Calculated properties

[DFT (r2SCAN)] a-InGaZnO4, O atom (bonded to 1 In and 3 Zn at 1.94 to 2.33 Å), defect-free, melt-quenched sample 1 (remark: such values missed their lab check; a learned potential made the glass): NQCC C_Q for ¹⁷O = 3.74 MHz, η (EFG) = 0.82
[RPBE//rev-vdW-DF2] reaction Nb(CH3O)5(g) + Si2Cl6(g) + 1/2 H2(g) → NbSi2(s) + 5 HCHO(g) + 6 HCl(g) (remark: this method missed its lab check, putting depositions too far uphill): reaction energy from total electronic energies = 10.49 eV, reaction free energy at 200 °C with each gas at 1 bar = 3.86 eV, reaction free energy at 300 °C with each gas at 1 bar = 2.69 eV, reaction free energy at 400 °C with each gas at 1 bar = 1.53 eV
[RPBE] RuAl (CsCl prototype), Σ5 (310)[001] symmetric tilt GB, Cl on Ru site, area per solute atom of 0.84 nm² (remark: not checked against measurements): solute segregation energy to the energetically preferred site from a substitutional site in bulk RuAl (negative if bound) = -1.58 eV
[rev-vdW-DF2//r2SCAN+rVV10] amorphous MoO3 with 4.1 OH per nm² (a model of molybdenum's native oxide), reaction O-H* + MoOCl4 → O-MoCl4(OH)*, 1.46 nm² cell (remark: r2SCAN+rVV10 missed its lab check on barriers; from a constrained structure, not a true saddle; one patch of a glass that a learned potential made): activation energy from the adsorbed state = 1.15 eV, apparent barrier (transition state vs. separated reactants) = 0.37 eV
[PBE0-D3(BJ)//ωB97X-D3(BJ)] the gas-phase dissociation La(SMe)3 → La(SMe)2 + SMe (remark: not checked against measurements): bond strength (BDE, 0 K) = 3.80 eV
[harmonic transition-state theory on r2SCAN+rVV10//rev-vdW-DF2] conversion of H2O* + O* into 2 OH* on the Mo(321) slab (remark: the same calculation in rev-vdW-DF2 missed its lab check on barriers; no saddle, as the path falls straight to the products): lg(kf/s⁻¹) at 200 °C, site-normalised, unit coverages = 12.7, lg(kf/s⁻¹) at 300 °C, site-normalised, unit coverages = 12.5, lg(kf/s⁻¹) at 400 °C, site-normalised, unit coverages = 12.3, lg(k_rev/s⁻¹) at 300 °C, site-normalised, unit coverages = 3.7
[HSE06-D3(BJ)//r2SCAN+rVV10] Cl-terminated Si0.5Ge0.5(100)-(2×1) surface with one Cl per dimer atom, etch step (*Si)2(*SiCl)GeCl + HCl(g) → (*Si)2GeCl2 + *SiHCl (HCl breaking the Ge-Si dimer bond), four-coordinate germanium site, initial bond distances 2.16 Å to chlorine and 2.40, 2.41 and 2.46 Å to silicon, 1.22 nm² cell (remark: r2SCAN+rVV10 missed its lab check on barriers; one random arrangement of the alloy): activation barrier relative to the adsorbed state = 1.85 eV, energy of the transition state relative to the isolated reactants = 1.66 eV, reverse barrier = 1.49 eV, effective barrier, defined as the largest rise from any state to a later state = 1.85 eV
[rev-vdW-DF2] SiCl2I2 adsorbed on Si/Ti-terminated C54-TiSi2(131) (axes a < b < c) (remark: this method missed its lab check on binding energies; an adsorbate has partly split; some starts fell apart, so it may be short-lived): harmonic Gibbs free energy of adsorption at 10 Pa and 200 °C = -1.37 eV, harmonic Gibbs free energy of adsorption at 10 Pa and 300 °C = -1.11 eV, harmonic Gibbs free energy of adsorption at 10 Pa and 400 °C = -0.85 eV
[DD-r2SCAN] silicon (Si), substitutional Zn dopant (Zn_Si), net spin moment: 2 μB for charge 0, 1 μB for charge -1 (remark: the spin is unsure): (0/-) acceptor level above the valence band = 0.29 eV, (0/-) acceptor level below the conduction band = 0.85 eV [expt.: Si (Fd-3m): defect level above the valence band = 0.31 eV (for Zn, 300 K, acceptor), defect level below the conduction band = 0.55 eV (for Zn, acceptor)]
[one-shot HSE06 on r2SCAN+rVV10 orbitals and geometries] free-standing (-111) slab of monoclinic (P21/c) HfO2 with 5 cation layers, NH3 adsorbed on both faces, 1 per 44 Å² on each (remark: not checked against measurements): E_surf (mean of both faces, relative to the crystal and free NH3 at 0 K) = 0.74 J m-2, energy measured from the monoclinic (P21/c) bulk and a reservoir of free NH3 at 0 K = 201.4 meV per cation, mean NH3 uptake energy per molecule, relative to the adsorbate-free film (negative if downhill) = -1.059 eV
[LAK + Boltzmann transport with a constant mean free path] cubic Ti2Rh6B (space group Fm-3m), relaxed using the r2SCAN functional (remark: the same calculation in r2SCAN missed its lab check): weak-field ordinary Hall coefficient at 295 K = 0.125 ×10⁻¹⁰ m³/C
[RPBE on rescaled r2SCAN geometries] tetragonal dimolybdenum nitride (Mo2N) (space group I4_1/amd), isolated [100] nanowire with a diameter of 0.57 nm, made, modeled as a periodic Mo6N3 cell of 9 atoms (remark: partly reconstructed from the ideal cut): max. site magnetic moment = 0.23 μ_B, minimum local magnetic moment (negative if antiparallel to the largest) = -0.06 μ_B, sum of local magnetic moments per 9-atom cell = 0.59 μ_B
[DFT (PBEsol)] Σ31 (51-60) twin boundary in WC-type TaN (remark: not checked against measurements; a lower structure may exist): work of separation per unit area = 3.92 J m-2
[transition-state theory on HSE06-D3(BJ)//r2SCAN+rVV10 with a CCSD(T) cluster correction] (101) surface of α-cristobalite SiO2 with 4.9 chlorine atoms per square nanometer, etch step (*O)3SiCl + HF(g) + H2O(g) → (*O)3SiF + HCl(g) + H2O(g) (HF replacing Cl, with H2O as the proton's relay), in-plane cell area of 1.63 nm² (remark: r2SCAN+rVV10 missed its lab check on barriers; a higher saddle may lie on the way): base-10 logarithm of the first-order rate constant in s⁻¹ for reaction of the adsorbed reactant at 25 °C = -6.0, base-10 logarithm of the first-order rate constant in s⁻¹ for reaction of the adsorbed reactant at 250 °C = 0.8, base-10 logarithm of the first-order rate constant in s⁻¹ for reaction of the adsorbed reactant at 600 °C = 4.4
[r2SCAN+rVV10] hexagonal wurtzite ZnO, single-domain (0001) epitaxial film, 0% in-plane biaxial strain (remark: not checked against measurements; may be wrong, to judge by measurements): d33,eff of a clamped film along the film normal = 5.95 pm/V
[r2SCAN+rVV10] amorphous SiBCN with 8% H (modelled as Si28B24N54C8H10), one NH3 molecule, at one cell's lowest site, centred 2.45 Å from the nearest atom of the undisturbed glass, closest contact H to N 1.75 Å (remark: not checked against measurements; the glass is a bond-switching model; for the intact gas, which may also react with the glass): solution energy (relative to the free gas, negative if bound) = -1.88 eV, ZPE correction to the solution energy = 0.15 eV
[ωB97M-V/SMD//B3LYP-D4] the intermediate in the aqueous cleavage of the Si-Si bond of Si(OH)3-SiH2CH3 (a cluster model of carbon-doped silicon) by OH⁻, 3 further explicit waters, etchant at 1 mol/L, associative path; at this point: adduct: Wiberg bond order (WBO) of the silicon–silicon bond to the leaving group = 0.86, IAO atomic charge at the Si centre = 1.50 e, intrinsic atomic orbital (IAO) charge of the departing silicon = 0.50 e
[RPBE ΔSCF on r2SCAN+rVV10 geometries] bare TiN(100), Br atom (bonded to Ti of the surface) of reacted HBr (split into Br (on Ti) and H (on Ti)), coverage 0.86 per nm² (remark: not checked against measurements; other products may be lower): ΔBE(Br 3d5/2) vs. Br bonded to H in HBr(g) (adsorbate-free surface work function Φ added) = -6.27 eV
[LAK] O_i in an Mo(110)/a-Al2O3/Mo(110) stack, at interface 1, 2.1 Å away from the last atomic plane of the electrode, 8.9×10¹³ cm⁻² (remark: one site in one model; not checked against measurements): defect formation energy, EF set by the metal electrode, μ from the total energy of the O2 molecule = -4.39 eV
[RPBE//r2SCAN+rVV10] β-Si3N4(0001) without adsorbates, reaction AlMe2(OiPr) → AlMe(OiPr)* + Me* (dissociative adsorption), surface supercell of 1.50 nm² (remark: not checked against measurements): ΔE_ads before reaction (negative if bound) = -3.27 eV, energy of the product relative to the separated reactants = -4.36 eV, ΔE_rxn from the separated reactants to the product, at the most favourable site found = -4.53 eV
[DFT (r2SCAN)] amorphous indium zinc oxide with an atomic In:Zn ratio of 1:1, O atom (bonded to 3 In and 1 Zn at 2.05 to 2.28 Å), defect-free, melt-quenched sample 4 (remark: such values missed their lab check; a learned potential made the glass): NQCC C_Q for ¹⁷O = -1.37 MHz, η (EFG) = 0.73
[ωB97M-V//ωB97X-D3(BJ)] the gas-phase ion-pair formation e⁻ + HONO → N(OH)⁺ + O⁻ + e⁻, parent molecule: nitrous acid (remark: not checked against measurements): 0 K thermochemical limit for the reaction = 13.76 eV
[r2SCAN-D4//ωB97X-D3(BJ)] the gas-phase dissociative ionization e⁻ + SiCpH → SiH + Cp⁺ + 2 e⁻ (remark: not checked against measurements): 0 K thermochemical limit for the reaction = 11.21 eV
[DFT (r2SCAN)] 2H-tungsten diselenide (space group P6_3/mmc), N–Ta defect pair (N_Se–Ta_W), 2H polytype, at the measured lattice, charge -1, Cs symmetry, local vibrational mode: the 3rd highest of 4: fractional contribution of the defect's nitrogen atom to the kinetic energy of the mode = 0.97, tilt of the defect N atom's oscillation direction away from the c-axis = 89 deg